crystal & space group & case & functional & remark & result \\
\hline
(0001)-oriented hexagonal AgCuAl2O4 surface & No. 187 & terminated by half a plane of Ag over O & r²SCAN & - & mean of the two principal surface stresses (tension positive) 1.7 N/m \\
(211)-oriented quadruple perovskite YCu3Fe4O12 surface & No. 204 & terminated by YFeO2 (out of YCuFe2O2) over O and O, from the bulk band edges & r²SCAN+U & - & ionization energy 6.0 eV \\
cubic K4GeSe4 & No. 218 & point defect Cr_Ge, site 2a at 0 0 0 & r²SCAN+rVV10 with HSE06 band edges & - & (+/0) charge transition level above the VBM 0.53 eV; (+/0) charge transition level below the CBM 2.71 eV; (0/−) charge transition level above the VBM 2.46 eV; (0/−) charge transition level below the CBM 0.77 eV \\
rhombohedral MgCdO2 & No. 166 & point defect Vac_Mg & r²SCAN with HSE06 band edges & - & N_unpaired (q = +2) 0.00; N_unpaired (q = -1) 1; N_unpaired (q = -2) 0.00 \\
(10-1)-oriented monoclinic NiPdSi2 surface & No. 11 & terminated by Si over Si and NiPd & r²SCAN & - & outward relaxation of surface Si atoms relative to the slab center -0.05 Å \\
KScO2 & R-3m & interstitial K & r²SCAN with HSE06 band edges & further charges may be stable & N_unpaired (q = +1) 0.00; N_unpaired (q = 0) 1 \\
MgO & - & nearest-neighbor Vac_Mg–Vac_Mg pair & HSE06 & v_Mg–v_Mg(-4) may not be converged & binding energy (positive = bound) for (Vac_Mg-Vac_Mg)′′′′ from Vac_Mg′′ + Vac_Mg′′ -1.79 eV \\
cubic BaZrO3 & Pm-3m & Zr vacancy, in the growth that favours it most & r²SCAN with HSE06 band edges & - & formation energy at the VBM for charge state +1 4.77 eV; formation energy at the VBM for charge state 0 6.07 eV; formation energy at the VBM for charge state -1 7.75 eV; formation energy at the VBM for charge state -2 9.77 eV; formation energy at the VBM for charge state -4 11.69 eV \\